Calculated properties

Measurements on ZnS (sphalerite, F-43m) find a formation enthalpy of -202.9 kJ/mol (298 K). With WC, we obtain for wurtzite zinc(II) sulfide (P6₃mc) (started as wurtzite) a ΔE_f of -0.8 eV/atom.
With GGA-PBEsol, we obtain for cubic SnTi₃ (Pm-3m) (remark: doubtful) an average band velocity magnitude at E_F of 1.945 10⁵ m/s.
With PET-OMat-S (machine-learned potential), we obtain for La8Te (P-62m) (+4.5% biaxial strain in the (11-20) plane, other dimensions held) an elastic strain energy of 24.97 meV/atom and a half-trace of the in-plane stress tensor (compression negative) of 2.292 GPa.
Calculations on orthorhombic CrZnK₂F₇ (Imma) with r²SCAN yield a highest spin moment of any atom of 2.870 μB.